Relaxed structures from a DFT study of the reaction N-H* + GeMe4 → N-GeMe3* + CH4 (first ligand exchange) on β-Si3N4(0001) with 6.0 NH2 and 6.0 NH per nm²

They can include metastable forms, forms that only their symmetry keeps from distorting, and reference structures, such as a clean host or a free molecule. Many lattices were held, and may come from another functional. Learned potentials proposed many of the starting structures, and made any amorphous part.

A slab (4 C, 1 Ge, 57 H, 69 N and 45 Si atoms), relaxed in r2SCAN+rVV10 with the first 60 atoms held:
176
Lattice="13.1581 0 0 -6.5791 11.3953 0 0 0 27.5" pbc="T T F"
H 10.907 0.976 6
H 6.859 1.361 6
H 1.971 1.461 6
H 4.328 4.775 6
H 0.28 5.159 6
H 8.55 5.26 6
H -2.251 8.573 6
H 6.859 8.958 6
H 1.971 9.058 6
H 4.546 1.866 6.36
H -0.657 2.727 6.36
H 9.268 3.005 6.359
H -2.033 5.664 6.36
H 5.922 6.525 6.36
H 2.69 6.803 6.359
H 4.546 9.463 6.36
H -0.657 10.323 6.36
H -3.89 10.602 6.359
N 8.772 0 7.197
Si 10.487 0.212 7.197
Si 7.731 1.378 7.197
Si 1.52 2.207 7.197
N -0.203 2.392 7.197
N 4.609 2.426 7.197
N 8.752 2.779 7.197
N 2.193 3.798 7.197
Si 3.908 4.011 7.197
Si 1.152 5.177 7.197
Si 8.099 6.006 7.197
N -1.97 6.225 7.197
N 6.376 6.19 7.197
N 2.173 6.577 7.197
N -4.386 7.597 7.197
Si -2.672 7.809 7.197
Si 7.731 8.975 7.197
Si 1.52 9.804 7.197
N -0.203 9.989 7.197
N 4.609 10.023 7.197
N -4.406 10.375 7.197
N 4.386 0 8.649
N 10.985 1.02 8.649
N 1.97 1.372 8.649
N 6.782 1.406 8.649
Si 5.059 1.591 8.649
Si -1.152 2.42 8.649
Si 9.251 3.586 8.649
N -2.193 3.798 8.649
N 4.406 4.818 8.649
N 0.203 5.205 8.649
N 8.549 5.171 8.649
Si -1.52 5.39 8.649
Si 5.427 6.218 8.649
Si 2.672 7.384 8.649
N 4.386 7.597 8.649
N -2.173 8.617 8.649
N 1.97 8.969 8.649
N 6.782 9.003 8.649
Si 5.059 9.188 8.649
Si -1.152 10.017 8.649
Si -3.908 11.183 8.649
N 8.772 0 10.132
Si 10.494 0.201 10.102
Si 7.739 1.391 10.101
Si 1.505 2.208 10.102
N -0.22 2.392 10.095
N 4.617 2.413 10.094
N 8.76 2.793 10.095
N 2.193 3.798 10.132
Si 3.914 3.998 10.101
Si 1.159 5.189 10.102
Si 8.085 6.006 10.102
N -1.961 6.212 10.095
N 6.36 6.19 10.094
N 2.181 6.59 10.094
N -4.386 7.597 10.131
Si -2.665 7.797 10.101
Si 7.738 8.988 10.101
Si 1.505 9.805 10.101
N -0.219 9.988 10.094
N 4.618 10.011 10.094
N -4.4 10.39 10.094
N 4.386 0 11.643
N 10.991 1.002 11.557
N 1.952 1.377 11.556
N 6.796 1.42 11.556
Si 5.076 1.585 11.554
Si -1.163 2.409 11.557
Si 9.246 3.602 11.557
N -2.193 3.799 11.647
N 4.413 4.799 11.554
N 0.216 5.22 11.557
N 8.529 5.174 11.557
Si -1.504 5.386 11.557
Si 5.416 6.206 11.554
Si 2.668 7.401 11.554
N 4.386 7.597 11.645
N -2.167 8.598 11.556
N 1.95 8.973 11.554
N 6.795 9.019 11.554
Si 5.075 9.184 11.554
Si -1.164 10.005 11.554
Si -3.911 11.2 11.554
N -0.157 2.424 12.938
N 4.56 2.447 12.935
N 8.755 2.724 12.938
N -2.019 6.25 12.938
N 6.421 6.225 12.935
N 2.181 6.52 12.935
N -0.16 10.02 12.936
N 4.557 10.045 12.935
N -4.4 10.323 12.936
Si 10.476 0.225 13.02
Si 7.724 1.363 13.019
Si 1.537 2.21 13.018
Si 3.899 4.02 13.014
Si 1.147 5.161 13.019
Si 8.115 6.009 13.019
Si -2.682 7.824 13.018
Si 7.727 8.963 13.014
Si 1.533 9.807 13.015
N 8.772 -0.001 13.182
N 2.195 3.799 13.181
N -4.387 7.598 13.182
H 4.137 1.814 13.615
H 9.512 2.677 13.622
H -0.493 3.106 13.62
H -2.44 5.617 13.621
H 2.946 6.471 13.609
H 6.082 6.912 13.609
H 4.132 9.407 13.609
H -3.641 10.274 13.616
H -0.498 10.703 13.616
N 10.921 1.122 14.428
N 6.722 1.293 14.425
N 2.099 1.377 14.425
N 4.356 4.916 14.419
N 0.149 5.097 14.428
N 8.67 5.176 14.429
N -2.242 8.726 14.425
N 6.722 8.908 14.42
N 2.084 8.965 14.42
H 11.903 1.335 14.545
H 5.345 5.099 14.537
H -0.525 5.843 14.548
H 1.751 8.018 14.543
H 6.069 9.671 14.541
H 1.79 0.423 14.553
H 6.05 2.038 14.555
H 8.36 4.221 14.553
H -1.262 8.936 14.556
H 10.517 0.77 15.287
H 7.218 1.086 15.282
H 2.025 1.911 15.281
H 3.941 4.582 15.279
H 0.657 4.921 15.286
H 8.574 5.707 15.286
H -2.669 8.395 15.281
H 7.219 8.711 15.279
H 2.009 9.494 15.279
H 2.847 6.595 15.983
H 6.06 6.73 16.001
H 4.319 9.461 16.008
C 2.807 6.67 17.071
C 6.008 6.675 17.09
C 4.4 9.442 17.096
H 5.996 5.624 17.392
H 1.902 7.211 17.359
H 5.317 9.956 17.394
H 2.752 5.661 17.491
H 6.904 7.142 17.51
H 3.55 9.983 17.521
Ge 4.402 7.592 17.726
C 4.391 7.582 19.681
H 4.392 6.558 20.061
H 3.5 8.088 20.061
H 5.271 8.096 20.075

A slab (3 C, 1 Ge, 53 H, 69 N and 45 Si atoms), relaxed in r2SCAN+rVV10 with the first 60 atoms held:
171
Lattice="13.1581 0 0 -6.5791 11.3953 0 0 0 27.5" pbc="T T F"
H 10.907 0.976 6
H 6.859 1.361 6
H 1.971 1.461 6
H 4.328 4.775 6
H 0.28 5.159 6
H 8.55 5.26 6
H -2.251 8.573 6
H 6.859 8.958 6
H 1.971 9.058 6
H 4.546 1.866 6.36
H -0.657 2.727 6.36
H 9.269 3.005 6.359
H -2.033 5.664 6.36
H 5.922 6.525 6.36
H 2.689 6.803 6.359
H 4.546 9.463 6.36
H -0.657 10.323 6.36
H -3.89 10.602 6.359
N 8.772 0 7.197
Si 10.487 0.212 7.197
Si 7.731 1.379 7.197
Si 1.52 2.207 7.197
N -0.203 2.392 7.197
N 4.609 2.426 7.197
N 8.752 2.779 7.197
N 2.193 3.798 7.197
Si 3.908 4.011 7.197
Si 1.152 5.177 7.197
Si 8.099 6.006 7.197
N -1.97 6.225 7.197
N 6.376 6.191 7.197
N 2.173 6.577 7.197
N -4.386 7.597 7.197
Si -2.672 7.809 7.197
Si 7.731 8.975 7.197
Si 1.52 9.804 7.197
N -0.203 9.989 7.197
N 4.609 10.023 7.197
N -4.406 10.375 7.197
N 4.386 0 8.649
N 10.985 1.02 8.649
N 1.97 1.372 8.649
N 6.783 1.406 8.649
Si 5.059 1.591 8.649
Si -1.152 2.42 8.649
Si 9.251 3.586 8.649
N -2.193 3.799 8.649
N 4.406 4.818 8.649
N 0.203 5.205 8.649
N 8.549 5.171 8.649
Si -1.52 5.389 8.649
Si 5.427 6.218 8.649
Si 2.672 7.384 8.649
N 4.386 7.597 8.649
N -2.173 8.617 8.649
N 1.97 8.969 8.649
N 6.782 9.003 8.649
Si 5.059 9.188 8.649
Si -1.152 10.017 8.649
Si -3.908 11.183 8.649
Si 10.492 0.199 10.102
Si 7.739 1.389 10.101
Si 1.505 2.207 10.102
N -0.22 2.389 10.095
N 4.617 2.413 10.092
N 8.761 2.79 10.092
N 2.193 3.798 10.133
Si 3.914 3.998 10.1
Si 1.159 5.189 10.1
Si 8.086 6.007 10.101
N -1.962 6.211 10.093
N 6.361 6.191 10.094
N 2.181 6.591 10.093
N -4.385 7.597 10.132
Si -2.663 7.798 10.102
Si 7.738 8.987 10.101
Si 1.505 9.801 10.108
N -0.219 9.989 10.093
N 4.618 10.009 10.095
N -4.399 10.388 10.092
N 2.193 11.393 10.136
N 4.385 0.001 11.639
N 10.99 0.998 11.558
N 1.948 1.371 11.554
N 6.795 1.423 11.553
Si 5.075 1.585 11.551
Si -1.164 2.405 11.556
Si 9.247 3.6 11.553
N -2.193 3.796 11.644
N 4.414 4.8 11.554
N 0.214 5.217 11.553
N 8.531 5.172 11.554
Si -1.506 5.383 11.553
Si 5.418 6.207 11.554
Si 2.668 7.402 11.553
N 4.387 7.598 11.648
N -2.162 8.598 11.556
N 1.941 8.97 11.568
N 6.796 9.019 11.556
Si 5.075 9.186 11.557
Si -1.161 10.008 11.555
Si -3.91 11.197 11.552
N -0.158 2.418 12.937
N 4.55 2.446 12.929
N 8.759 2.721 12.932
N -2.018 6.245 12.935
N 6.424 6.222 12.936
N 2.2 6.49 12.925
N -0.162 10.041 12.937
N 4.554 10.048 12.94
N -4.394 10.317 12.935
Si 10.471 0.229 13.024
Si 7.72 1.366 13.019
Si 1.535 2.201 13.018
Si 3.894 4.019 13.011
Si 1.143 5.147 13.012
Si 8.119 6.006 13.017
Si -2.676 7.821 13.018
Si 7.732 8.957 13.014
Si 1.53 9.809 13.046
N 8.768 0.003 13.204
N 2.192 3.788 13.183
N -4.38 7.594 13.181
H 4.124 1.812 13.606
H 9.521 2.673 13.611
H -0.496 3.099 13.62
H -2.443 5.612 13.615
H 2.983 6.395 13.576
H 6.093 6.912 13.613
H 4.13 9.408 13.612
H -3.631 10.264 13.611
H -0.505 10.725 13.612
H 1.846 7.899 14.205
N 10.916 1.138 14.423
N 6.694 1.331 14.404
N 2.099 1.365 14.421
N 4.34 4.925 14.418
N 0.139 5.093 14.416
N 8.678 5.17 14.421
N -2.225 8.721 14.423
N 2.016 8.887 14.402
N 6.725 8.89 14.417
H 1.804 0.405 14.539
H 6.018 2.079 14.484
H 8.371 4.214 14.545
H 5.323 5.139 14.527
H -0.533 5.842 14.525
H -1.242 8.934 14.535
H 6.051 9.634 14.532
H 11.894 1.348 14.568
H 10.453 0.864 15.279
H 7.158 1.147 15.281
H 2.018 1.889 15.283
H 3.944 4.566 15.278
H 0.641 4.924 15.279
H 8.606 5.698 15.281
H -2.635 8.385 15.285
H 7.219 8.705 15.281
H 4.662 8.445 16.249
Ge 2.218 9.124 16.212
H 4.528 10.212 16.249
H 0.25 10.731 16.487
H 2.094 6.631 16.64
H 8.376 0.202 16.657
H 0.471 7.344 16.728
C 4.109 9.291 16.664
C 1.26 10.677 16.9
C 1.518 7.485 17.009
H 4.243 9.308 17.749
H 1.192 10.605 17.988
H 1.593 7.512 18.098

A slab (3 C, 1 Ge, 53 H, 69 N and 45 Si atoms), relaxed in r2SCAN+rVV10 with the first 60 atoms held:
171
Lattice="13.1581 0 0 -6.5791 11.3953 0 0 0 27.5" pbc="T T F"
H 10.907 0.976 6
H 6.859 1.361 6
H 1.971 1.461 6
H 4.328 4.775 6
H 0.28 5.159 6
H 8.55 5.26 6
H -2.251 8.573 6
H 6.859 8.958 6
H 1.971 9.058 6
H 4.546 1.866 6.36
H -0.657 2.727 6.36
H 9.269 3.005 6.359
H -2.033 5.664 6.36
H 5.922 6.525 6.36
H 2.689 6.803 6.359
H 4.546 9.463 6.36
H -0.657 10.323 6.36
H -3.89 10.602 6.359
N 8.772 0 7.197
Si 10.487 0.212 7.197
Si 7.731 1.379 7.197
Si 1.52 2.207 7.197
N -0.203 2.392 7.197
N 4.609 2.426 7.197
N 8.752 2.779 7.197
N 2.193 3.798 7.197
Si 3.908 4.011 7.197
Si 1.152 5.177 7.197
Si 8.099 6.006 7.197
N -1.97 6.225 7.197
N 6.376 6.191 7.197
N 2.173 6.577 7.197
N -4.386 7.597 7.197
Si -2.672 7.809 7.197
Si 7.731 8.975 7.197
Si 1.52 9.804 7.197
N -0.203 9.989 7.197
N 4.609 10.023 7.197
N -4.406 10.375 7.197
N 4.386 0 8.649
N 10.985 1.02 8.649
N 1.97 1.372 8.649
N 6.783 1.406 8.649
Si 5.059 1.591 8.649
Si -1.152 2.42 8.649
Si 9.251 3.586 8.649
N -2.193 3.799 8.649
N 4.406 4.818 8.649
N 0.203 5.205 8.649
N 8.549 5.171 8.649
Si -1.52 5.389 8.649
Si 5.427 6.218 8.649
Si 2.672 7.384 8.649
N 4.386 7.597 8.649
N -2.173 8.617 8.649
N 1.97 8.969 8.649
N 6.782 9.003 8.649
Si 5.059 9.188 8.649
Si -1.152 10.017 8.649
Si -3.908 11.183 8.649
Si 10.493 0.199 10.1
Si 7.739 1.389 10.102
Si 1.506 2.208 10.101
N -0.218 2.393 10.092
N 4.617 2.412 10.094
N 8.76 2.791 10.094
N 2.193 3.799 10.132
Si 3.915 3.998 10.101
Si 1.159 5.19 10.1
Si 8.086 6.007 10.101
N -1.962 6.212 10.094
N 6.361 6.191 10.093
N 2.181 6.591 10.092
N -4.386 7.598 10.132
Si -2.664 7.798 10.101
Si 7.737 8.987 10.101
Si 1.505 9.801 10.107
N -0.219 9.989 10.094
N 4.616 10.009 10.094
N -4.399 10.388 10.093
N 2.193 11.393 10.135
N 4.384 0 11.643
N 10.993 1.002 11.552
N 1.953 1.374 11.553
N 6.796 1.421 11.556
Si 5.076 1.585 11.554
Si -1.163 2.409 11.552
Si 9.246 3.601 11.555
N -2.193 3.799 11.645
N 4.416 4.797 11.555
N 0.216 5.222 11.555
N 8.53 5.174 11.555
Si -1.505 5.386 11.555
Si 5.417 6.206 11.554
Si 2.669 7.401 11.551
N 4.387 7.597 11.646
N -2.166 8.6 11.554
N 1.943 8.97 11.567
N 6.792 9.019 11.556
Si 5.073 9.185 11.557
Si -1.162 10.007 11.556
Si -3.912 11.197 11.554
N -0.15 2.434 12.926
N 4.565 2.446 12.939
N 8.755 2.726 12.937
N 6.421 6.22 12.937
N -2.02 6.251 12.936
N 2.205 6.495 12.928
N -0.161 10.039 12.938
N 4.552 10.049 12.939
N -4.404 10.32 12.936
Si 10.476 0.233 13.017
Si 7.724 1.366 13.021
Si 1.54 2.205 13.015
Si 3.903 4.018 13.016
Si 1.149 5.15 13.013
Si 8.115 6.006 13.017
Si -2.686 7.824 13.014
Si 7.722 8.96 13.017
Si 1.532 9.811 13.041
N 8.773 0.005 13.195
N 2.199 3.792 13.184
N 8.769 7.597 13.18
H 4.142 1.813 13.619
H 9.522 2.669 13.611
H -0.488 3.118 13.605
H -2.443 5.618 13.617
H 2.996 6.389 13.569
H 6.085 6.905 13.616
H 4.119 9.415 13.614
H -3.641 10.265 13.612
H -0.504 10.724 13.613
H 1.907 7.908 14.19
N 10.942 1.165 14.391
N 6.722 1.3 14.43
N 2.095 1.369 14.421
N 4.341 4.93 14.418
N 0.145 5.095 14.417
N 8.679 5.175 14.423
N -2.245 8.736 14.409
N 2.038 8.901 14.403
N 6.714 8.894 14.422
H 1.79 0.412 14.543
H 11.925 1.388 14.479
H 8.379 4.217 14.549
H 5.321 5.144 14.549
H -0.525 5.841 14.546
H -1.265 8.958 14.524
H 6.043 9.643 14.536
H 6.054 2.049 14.557
H 10.549 0.861 15.269
H 7.226 1.104 15.285
H 2.023 1.897 15.281
H 3.905 4.626 15.278
H 0.628 4.871 15.277
H 8.608 5.704 15.282
H -2.659 8.424 15.277
H 7.212 8.708 15.284
Ge 1.908 9.122 16.224
H -0.391 10.253 16.304
H 1.993 6.611 16.531
H 4.028 10.513 16.487
H 9.166 0.166 16.568
H 3.623 7.297 16.619
H -0.526 8.533 16.724
C 2.586 7.438 16.933
C 0.08 9.432 16.851
C 3.008 10.597 16.866
H 0.099 9.689 17.914
H 2.533 7.41 18.024
H 3.039 10.567 17.959

A slab (3 C, 1 Ge, 53 H, 69 N and 45 Si atoms), relaxed in r2SCAN+rVV10 with the first 60 atoms held:
171
Lattice="13.1581 0 0 -6.5791 11.3953 0 0 0 27.5" pbc="T T F"
H 10.907 0.976 6
H 6.859 1.361 6
H 1.971 1.461 6
H 4.328 4.775 6
H 0.28 5.159 6
H 8.55 5.26 6
H -2.251 8.573 6
H 6.859 8.958 6
H 1.971 9.058 6
H 4.546 1.866 6.36
H -0.657 2.727 6.36
H 9.268 3.005 6.359
H -2.033 5.664 6.36
H 5.922 6.525 6.36
H 2.69 6.803 6.359
H 4.546 9.463 6.36
H -0.657 10.323 6.36
H -3.89 10.602 6.359
N 8.772 0 7.197
Si 10.487 0.212 7.197
Si 7.731 1.378 7.197
Si 1.52 2.207 7.197
N -0.203 2.392 7.197
N 4.609 2.426 7.197
N 8.752 2.779 7.197
N 2.193 3.798 7.197
Si 3.908 4.011 7.197
Si 1.152 5.177 7.197
Si 8.099 6.006 7.197
N -1.97 6.225 7.197
N 6.376 6.19 7.197
N 2.173 6.577 7.197
N -4.386 7.597 7.197
Si -2.672 7.809 7.197
Si 7.731 8.975 7.197
Si 1.52 9.804 7.197
N -0.203 9.989 7.197
N 4.609 10.023 7.197
N -4.406 10.375 7.197
N 4.386 0 8.649
N 10.985 1.02 8.649
N 1.97 1.372 8.649
N 6.782 1.406 8.649
Si 5.059 1.591 8.649
Si -1.152 2.42 8.649
Si 9.251 3.586 8.649
N -2.193 3.798 8.649
N 4.406 4.818 8.649
N 0.203 5.205 8.649
N 8.549 5.171 8.649
Si -1.52 5.39 8.649
Si 5.427 6.218 8.649
Si 2.672 7.384 8.649
N 4.386 7.597 8.649
N -2.173 8.617 8.649
N 1.97 8.969 8.649
N 6.782 9.003 8.649
Si 5.059 9.188 8.649
Si -1.152 10.017 8.649
Si -3.908 11.183 8.649
Si 10.492 0.199 10.102
Si 7.739 1.389 10.101
Si 1.505 2.207 10.102
N -0.22 2.389 10.095
N 4.616 2.413 10.092
N 8.761 2.79 10.092
N 2.193 3.798 10.132
Si 3.914 3.998 10.1
Si 1.159 5.189 10.101
Si 8.086 6.007 10.101
N -1.962 6.211 10.094
N 6.36 6.191 10.094
N 2.181 6.591 10.093
N -4.385 7.597 10.132
Si -2.664 7.798 10.102
Si 7.738 8.987 10.101
Si 1.505 9.801 10.108
N -0.219 9.989 10.093
N 4.617 10.009 10.096
N -4.399 10.388 10.093
N 2.193 11.392 10.135
N 4.385 0.001 11.64
N 10.988 0.998 11.559
N 1.949 1.372 11.554
N 6.795 1.423 11.553
Si 5.076 1.586 11.551
Si -1.165 2.405 11.557
Si 9.246 3.6 11.553
N 10.965 3.796 11.645
N 4.413 4.8 11.555
N 0.214 5.216 11.553
N 8.532 5.173 11.554
Si -1.506 5.383 11.554
Si 5.417 6.207 11.555
Si 2.667 7.402 11.553
N 4.387 7.598 11.65
N -2.163 8.599 11.556
N 1.942 8.971 11.569
N 6.796 9.018 11.556
Si 5.075 9.186 11.557
Si -1.162 10.008 11.555
Si -3.911 11.197 11.553
N -0.159 2.418 12.937
N 4.552 2.447 12.93
N 8.756 2.722 12.933
N -2.016 6.247 12.936
N 6.425 6.221 12.936
N 2.198 6.491 12.925
N -0.163 10.039 12.936
N 4.555 10.049 12.941
N -4.396 10.318 12.935
Si 10.47 0.229 13.024
Si 7.719 1.366 13.02
Si 1.534 2.2 13.018
Si 3.894 4.019 13.012
Si 1.142 5.146 13.013
Si 8.12 6.006 13.017
Si -2.675 7.821 13.018
Si 7.733 8.957 13.013
Si 1.528 9.808 13.047
N 8.767 0.002 13.205
N 2.191 3.788 13.183
N -4.38 7.594 13.18
H 4.132 1.812 13.61
H 9.516 2.676 13.613
H -0.498 3.097 13.62
H -2.437 5.613 13.617
H 2.981 6.398 13.578
H 6.093 6.909 13.614
H 4.135 9.408 13.615
H -3.636 10.272 13.615
H -0.509 10.72 13.614
H 1.832 7.899 14.216
N 10.914 1.139 14.423
N 6.696 1.328 14.406
N 2.092 1.366 14.425
N 4.338 4.925 14.42
N 0.141 5.092 14.418
N 8.679 5.171 14.423
N -2.226 8.719 14.425
N 2.006 8.888 14.408
N 6.729 8.889 14.417
H 6.027 2.079 14.505
H 5.321 5.136 14.534
H -0.524 5.845 14.538
H -1.242 8.926 14.545
H 6.058 9.635 14.538
H 1.782 0.412 14.552
H 11.892 1.346 14.573
H 8.368 4.218 14.553
H 10.446 0.87 15.278
H 7.155 1.114 15.28
H 2.02 1.898 15.282
H 3.936 4.569 15.278
H 0.642 4.907 15.278
H 8.614 5.704 15.28
H -2.643 8.385 15.284
H 7.223 8.698 15.279
H 4.691 8.461 16.248
Ge 2.244 9.133 16.212
H 4.556 10.226 16.176
H 0.261 10.714 16.545
H 8.38 0.21 16.638
H 2.104 6.635 16.593
C 4.141 9.323 16.632
H 0.51 7.374 16.84
C 1.288 10.681 16.916
C 1.58 7.49 17.03
H 4.283 9.385 17.715
H 1.267 10.625 18.008
H 1.75 7.491 18.109

A slab (3 C, 1 Ge, 53 H, 69 N and 45 Si atoms), relaxed in r2SCAN+rVV10 with the first 60 atoms held:
171
Lattice="13.1581 0 0 -6.5791 11.3953 0 0 0 27.5" pbc="T T F"
H 10.907 0.976 6
H 6.859 1.361 6
H 1.971 1.461 6
H 4.328 4.775 6
H 0.28 5.159 6
H 8.55 5.26 6
H -2.251 8.573 6
H 6.859 8.958 6
H 1.971 9.058 6
H 4.546 1.866 6.36
H -0.657 2.727 6.36
H 9.269 3.005 6.359
H -2.033 5.664 6.36
H 5.922 6.525 6.36
H 2.689 6.803 6.359
H 4.546 9.463 6.36
H -0.657 10.323 6.36
H -3.89 10.602 6.359
N 8.772 0 7.197
Si 10.487 0.212 7.197
Si 7.731 1.379 7.197
Si 1.52 2.207 7.197
N -0.203 2.392 7.197
N 4.609 2.426 7.197
N 8.752 2.779 7.197
N 2.193 3.798 7.197
Si 3.908 4.011 7.197
Si 1.152 5.177 7.197
Si 8.099 6.006 7.197
N -1.97 6.225 7.197
N 6.376 6.191 7.197
N 2.173 6.577 7.197
N -4.386 7.597 7.197
Si -2.672 7.809 7.197
Si 7.731 8.975 7.197
Si 1.52 9.804 7.197
N -0.203 9.989 7.197
N 4.609 10.023 7.197
N -4.406 10.375 7.197
N 4.386 0 8.649
N 10.985 1.02 8.649
N 1.97 1.372 8.649
N 6.783 1.406 8.649
Si 5.059 1.591 8.649
Si -1.152 2.42 8.649
Si 9.251 3.586 8.649
N -2.193 3.799 8.649
N 4.406 4.818 8.649
N 0.203 5.205 8.649
N 8.549 5.171 8.649
Si -1.52 5.389 8.649
Si 5.427 6.218 8.649
Si 2.672 7.384 8.649
N 4.386 7.597 8.649
N -2.173 8.617 8.649
N 1.97 8.969 8.649
N 6.782 9.003 8.649
Si 5.059 9.188 8.649
Si -1.152 10.017 8.649
Si -3.908 11.183 8.649
Si 10.493 0.199 10.101
Si 7.739 1.389 10.102
Si 1.506 2.208 10.101
N -0.218 2.392 10.092
N 4.617 2.412 10.094
N 8.761 2.791 10.093
N 2.194 3.799 10.132
Si 3.915 3.998 10.101
Si 1.16 5.189 10.1
Si 8.086 6.007 10.101
N -1.961 6.212 10.093
N 6.361 6.191 10.094
N 2.181 6.591 10.092
N -4.386 7.597 10.132
Si -2.664 7.798 10.101
Si 7.737 8.987 10.102
Si 1.505 9.801 10.107
N -0.219 9.989 10.094
N 4.616 10.008 10.094
N -4.399 10.388 10.093
N 2.193 11.393 10.135
N 4.384 0.001 11.642
N 10.993 1 11.553
N 1.952 1.374 11.553
N 6.796 1.422 11.556
Si 5.077 1.585 11.554
Si -1.163 2.408 11.552
Si 9.247 3.602 11.554
N -2.192 3.798 11.643
N 4.416 4.797 11.555
N 0.216 5.221 11.554
N 8.53 5.173 11.555
Si -1.505 5.386 11.554
Si 5.418 6.206 11.555
Si 2.669 7.401 11.552
N 4.387 7.596 11.646
N -2.165 8.6 11.555
N 1.942 8.969 11.568
N 6.793 9.019 11.556
Si 5.073 9.185 11.557
Si -1.163 10.008 11.555
Si -3.912 11.197 11.553
N -0.151 2.432 12.927
N 4.565 2.446 12.939
N 8.76 2.725 12.935
N -2.019 6.249 12.935
N 6.421 6.22 12.937
N 2.203 6.495 12.928
N -0.162 10.044 12.938
N 4.55 10.046 12.939
N -4.403 10.32 12.935
Si 10.475 0.231 13.018
Si 7.726 1.367 13.019
Si 1.54 2.205 13.015
Si 3.902 4.018 13.015
Si 1.148 5.15 13.012
Si 8.116 6.006 13.018
Si -2.683 7.822 13.015
Si 7.724 8.959 13.017
Si 1.53 9.81 13.042
N 8.772 0.004 13.197
N 2.199 3.791 13.182
N 8.77 7.596 13.18
H 4.142 1.812 13.619
H 9.527 2.666 13.609
H -0.487 3.118 13.605
H -2.441 5.615 13.617
H 2.992 6.391 13.573
H 6.086 6.905 13.617
H 4.118 9.412 13.614
H -3.641 10.267 13.614
H -0.503 10.733 13.609
H 1.891 7.907 14.204
N 10.941 1.159 14.395
N 6.726 1.313 14.43
N 2.095 1.369 14.421
N 4.341 4.927 14.42
N 0.144 5.089 14.415
N 8.678 5.173 14.423
N -2.236 8.728 14.414
N 2.028 8.9 14.408
N 6.717 8.894 14.422
H 1.788 0.414 14.546
H 11.924 1.381 14.48
H 6.06 2.066 14.545
H 8.382 4.214 14.548
H 5.323 5.136 14.548
H -0.52 5.84 14.548
H -1.258 8.962 14.518
H 6.046 9.643 14.536
H 10.559 0.833 15.271
H 7.245 1.149 15.284
H 2.025 1.899 15.279
H 3.914 4.601 15.278
H 0.637 4.869 15.27
H 8.611 5.702 15.282
H -2.636 8.403 15.284
H 7.219 8.712 15.282
H -0.281 10.562 16.131
Ge 1.868 9.161 16.223
H 4.143 10.323 16.383
H 3.147 6.993 16.539
H 9.404 0.076 16.736
H 1.403 6.726 16.742
H -0.614 8.944 16.776
C 0.097 9.773 16.786
C 3.18 10.448 16.882
C 2.231 7.4 16.976
H 0.152 10.164 17.807
H 3.321 10.296 17.956
H 2.345 7.448 18.062
